Simulation summary

Within rev-vdW-DF2 on r²SCAN+rVV10 geometries, the reaction C=C + HCl → C(Cl)-CH of one molecule with one C=C bond in hydrogenated amorphous carbon with 36 atomic percent hydrogen (simulated as C96H54) (at one 1.32 Å bond picked as typical, with the attacked C bonded to 3 C, and the double bond's other C to 1 H and 2 C at angles of 117° and 122° to the bond) (remark: not checked against measurements; the glass is a bond-switching model) is found to have an energy of the molecule beside the bond before it reacts (relative to the free gas and the empty glass) of 1.12 eV. The reaction Ge-Se + HBr → Ge-Br + H-Se of one molecule with one Ge-Se bond in amorphous GeSe2 (at one 2.65 Å bond picked as typical, with the attacked Ge bonded to 3 Se, and the leaving Se to 3 Ge at angles of 97° and 105° to the bond) was studied in r²SCAN+rVV10 (remark: not checked against measurements; a learned potential made the glass), where its energy of the molecule beside the bond before it reacts (relative to the free gas and the empty glass) equals 0.06 eV. The reaction Si-O + HBr → Si-Br + H-O of one molecule with one Si-O bond in amorphous Si4O5N2 (at one 1.64 Å bond picked for a low transition state and for a low product, with the attacked Si bonded to 3 O and 1 N, and the leaving O to 2 Si at an angle of 94° to the bond) was studied in rev-vdW-DF2 on r²SCAN+rVV10 geometries (remark: not checked against measurements; a learned potential made the glass), where its energy of the molecule beside the bond before it reacts (relative to the free gas and the empty glass) equals -0.39 eV. The reaction Zn-O + H2O → Zn-OH + H-O of one molecule with one Zn-O bond in a-ZnSnO3 (at one 1.98 Å bond picked for a low product, with the attacked Zn bonded to 5 O, and the leaving O to 2 Zn and 2 Sn at angles of 94°, 102° and 108° to the bond) was studied in PBE0-D3(BJ) on r²SCAN+rVV10 geometries (remark: not checked against measurements; a learned potential made the glass; the search is unsure in glasses with a metal), where its energy of the molecule beside the bond before it reacts (relative to the free gas and the empty glass) equals -0.36 eV. The reaction Si-C + CH3OH → Si-OCH3 + H-C of one molecule with one Si-C bond in amorphous silicon oxycarbide with 9% C and no H (modelled as Si42C10O64) (at one 1.95 Å bond picked as typical, with the attacked Si bonded to 2 O and 2 C, and the leaving C to 4 Si at angles of 96°, 103° and 127° to the bond) was studied in r²SCAN on r²SCAN+rVV10 geometries (remark: not checked against measurements; the glass is a bond-switching model), where its energy of the molecule beside the bond before it reacts (relative to the free gas and the empty glass) equals -0.27 eV. Within r²SCAN on r²SCAN+rVV10 geometries, the reaction Si-C + HBr → Si-Br + H-C of one molecule with one Si-C bond in hydrogenated amorphous silicon carbide (a-SiC:H, 42 at.% H, Si40C44H60 cell) (site picked for a low product: 1.89 Å bond, attacked Si coordinated by 4 C, leaving C coordinated by 1 H and 3 Si at 84°, 113°, 116° to the bond) (remark: not checked against measurements; the glass is a bond-switching model) is found to have an energy of the molecule beside the bond before it reacts (relative to the free gas and the empty glass) of 0.63 eV. The reaction Zn-O + H2 → Zn-H + H-O of one molecule with one Zn-O bond in a-Zn2SiO4 (one reaction site selected for a low transition state, bond length 3.4 Å, 3 O on the attacked Zn, 1 Si and 1 Zn on the leaving O, angles to that bond at O of 107° and 120°) was studied in r²SCAN+rVV10 (remark: not checked against measurements; a learned potential made the glass; other bonds change too; the search is unsure in glasses with a metal; counted from a lower form of the glass), where its energy of the molecule beside the bond before it reacts (relative to the free gas and the empty glass) equals -0.10 eV. The reaction Te-O + H2O → Te-OH + H-O of one molecule with one Te-O bond in a-TeO2 (breaking one 2.11 Å bond, chosen for its low saddle-point energy, between an attacked Te with 4 O ligands and a leaving O linking 2 Te at an angle of 125°) was studied in r²SCAN on r²SCAN+rVV10 geometries (remark: not checked against measurements; a learned potential made the glass), where its energy of the molecule beside the bond before it reacts (relative to the free gas and the empty glass) equals -0.29 eV. Within rev-vdW-DF2 on r²SCAN+rVV10 geometries, the reaction In-O + NH3 → In-NH2 + H-O of one molecule with one In-O bond in amorphous In2O3 (at one 2.21 Å bond picked for a low transition state, with the attacked In bonded to 5 O, and the leaving O to 4 In at angles of 86°, 94° and 146° to the bond) (remark: not checked against measurements; a learned potential made the glass; other bonds change too; the search is unsure in glasses with a metal; counted from a lower form of the glass) is found to have an energy of the molecule beside the bond before it reacts (relative to the free gas and the empty glass) of 0.74 eV. The reaction Ta-O + HCl → Ta-Cl + H-O of one molecule with one Ta-O bond in amorphous Ta2O5 (at one 1.89 Å bond picked for a low transition state, with the attacked Ta bonded to 5 O, and the leaving O to 2 Ta at an angle of 160° to the bond) was studied in PBE0-D3(BJ) on r²SCAN+rVV10 geometries (remark: not checked against measurements; a learned potential made the glass; the search is unsure in glasses with a metal), where its energy of the molecule beside the bond before it reacts (relative to the free gas and the empty glass) equals 0.14 eV. The reaction Si-O + HCl → Si-Cl + H-O of one molecule with one Si-O bond in BSG oxide with a 4:15 B-to-Si atomic ratio (simulation cell Si30B8O72) (scission of a representative 1.62 Å bond, with 4 O around the attacked silicon and 2 Si subtending 130° at the leaving oxygen) was studied in r²SCAN+rVV10 (remark: not checked against measurements; the glass is a bond-switching model), where its energy of the molecule beside the bond before it reacts (relative to the free gas and the empty glass) equals 0.61 eV. The reaction La-O + H2 → La-H + H-O of one molecule with one La-O bond in a-La2O3 (site: one bond selected for low TS energy, length: 2.44 Å, attacked La neighbours: 6 O, leaving O neighbours: 4 La, angles to the bond at O: 90°, 119°, 137°) was studied in r²SCAN on r²SCAN+rVV10 geometries (remark: not checked against measurements; a learned potential made the glass; the search is unsure in glasses with a metal), where its energy of the molecule beside the bond before it reacts (relative to the free gas and the empty glass) equals 0.13 eV. The reaction Si-O + CH3OH → Si-OCH3 + H-O of one molecule with one Si-O bond in BPSG dielectric containing three boron and two phosphorus atoms per 14 silicon atoms (represented by Si28B6P4O75) (scission of a representative 1.6 Å bond, with 4 O around the attacked silicon and 2 Si subtending 138° at the leaving oxygen) was studied in r²SCAN on r²SCAN+rVV10 geometries (remark: not checked against measurements; the glass is a bond-switching model), where its energy of the molecule beside the bond before it reacts (relative to the free gas and the empty glass) equals 0.51 eV. The reaction Si-Si + NH3 → Si-NH2 + H-Si of one molecule with one Si-Si bond in amorphous SiOₓ with x = 1.75 (modelled as Si40O70) (at one 2.31 Å bond picked as typical, with the attacked Si bonded to 3 O and 1 Si, and the leaving Si to 3 O and 1 Si at angles of 104°, 112° and 113° to the bond) was studied in r²SCAN on r²SCAN+rVV10 geometries (remark: not checked against measurements; the glass is a bond-switching model; other bonds change too), where its energy of the molecule beside the bond before it reacts (relative to the free gas and the empty glass) equals 0.68 eV. The reaction Si-O + CH3OH → Si-OCH3 + H-O of one molecule with one Si-O bond in organosilicate glass (SiCOH) with one methyl group to each Si (modelled as Si22C22O33H66) (at one 1.63 Å bond picked for a low product, with the attacked Si bonded to 4 O, and the leaving O to 2 Si at an angle of 128° to the bond) was studied in rev-vdW-DF2 on r²SCAN+rVV10 geometries (remark: not checked against measurements; the glass is a bond-switching model), where its energy of the molecule beside the bond before it reacts (relative to the free gas and the empty glass) equals 0.05 eV. Within PBE0-D3(BJ) on r²SCAN+rVV10 geometries, the reaction Zr-O + HBr → Zr-Br + H-O of one molecule with one Zr-O bond in a-ZrO2 (breaking one 1.96 Å bond, chosen for its low saddle-point energy, between an attacked Zr with 6 O ligands and a leaving O linking 2 Zr at an angle of 146°) (remark: not checked against measurements; a learned potential made the glass; other bonds change too; the search is unsure in glasses with a metal) is found to have an energy of the molecule beside the bond before it reacts (relative to the free gas and the empty glass) of 1.06 eV. The reaction Al-O + NH3 → Al-NH2 + H-O of one molecule with one Al-O bond in a-LaAlO3 (reaction at Al in 4-fold O coordination, cleaving a representative 1.79 Å bond to O that is linked to 2 Al and 1 La at 93° and 126° to the cleaved bond) was studied in rev-vdW-DF2 on r²SCAN+rVV10 geometries (remark: not checked against measurements; a learned potential made the glass; other bonds change too; the search is unsure in glasses with a metal; includes a lasting rearrangement of the glass), where its energy of the molecule beside the bond before it reacts (relative to the free gas and the empty glass) equals 1.03 eV. Within r²SCAN on r²SCAN+rVV10 geometries, the reaction Si-OH + CH3OH → Si-OCH3 + H2O of one molecule with one Si-OH bond in Si36O75H6 model of amorphous SiO2 with a 1:6 OH-to-Si ratio (local geometry of one site picked for a low-energy final state: 1.62 Å bond from the attacked Si (4 O ligands) to the leaving O (bound to 1 H and 1 Si, 115° apart)) (remark: not checked against measurements; the glass is a bond-switching model) is found to have an energy of the molecule beside the bond before it reacts (relative to the free gas and the empty glass) of -0.38 eV. The reaction P-O + CH3OH → P-OCH3 + H-O of one molecule with one P-O bond in phosphosilicate glass with one P to eight Si (modelled as Si32P4O74) (at one 1.58 Å bond picked for a low transition state, with the attacked P bonded to 4 O, and the leaving O to 1 P and 1 Si at an angle of 137° to the bond) was studied in r²SCAN+rVV10 (remark: not checked against measurements; the glass is a bond-switching model), where its energy of the molecule beside the bond before it reacts (relative to the free gas and the empty glass) equals -0.61 eV. Within r²SCAN on r²SCAN+rVV10 geometries, the reaction Si-O + HBr → Si-Br + H-O of one molecule with one Si-O bond in OSG (SiCOH) with one methyl group per three Si atoms (modeled as Si30C10O55H30) (scission of a representative 1.61 Å bond, with 4 O around the attacked silicon and 2 Si subtending 138° at the leaving oxygen) (remark: not checked against measurements; the glass is a bond-switching model) is found to have an energy of the molecule beside the bond before it reacts (relative to the free gas and the empty glass) of -0.22 eV. Within r²SCAN+rVV10, the reaction Si-O + HCl → Si-Cl + H-O of one molecule with one Si-O bond in low-density non-crystalline SiO2 (scission of a representative 1.62 Å bond, with 4 O around the attacked silicon and 2 Si subtending 123° at the leaving oxygen) (remark: not checked against measurements; the glass is a bond-switching model) is found to have an energy of the molecule beside the bond before it reacts (relative to the free gas and the empty glass) of -0.34 eV.